DFT results

Task: estimate the r2SCAN meta-GGA result for LuAlB4 in Pbam.
Answer: width of the photon-energy interval showing hyperbolic behaviour 0.07 eV, chroma C* 4, L* 74, red–green coordinate a* 2, b* 3 and lowest principal plasma energy 3.22 eV

Q: What does r2SCAN meta-GGA give for CuAsTe in Pnma, No. 62?
A: The width of the photon-energy interval showing hyperbolic behaviour is 0.00 eV, the chroma C* is 1, the L* is 69.3, the red–green coordinate a* is 1, the b* is 0.0 and the lowest principal plasma energy is 1.72 eV.

Task: estimate the r2SCAN meta-GGA result for CaBe2Ge2-type Ni2PrAs2.
Answer: width of the photon-energy interval showing hyperbolic behaviour 0.00 eV, chroma C* 3, L* 76, red–green coordinate a* -2, b* 2 and lowest principal plasma energy 3.17 eV

Q: What does r2SCAN+rVV10 give for In3Sc7 in Immm, No. 71?
A: The width of the photon-energy interval showing hyperbolic behaviour is 0.00 eV, the chroma C* is 7, the L* is 74, the red–green coordinate a* is 2, the b* is 7 and the lowest principal plasma energy is 1.62 eV.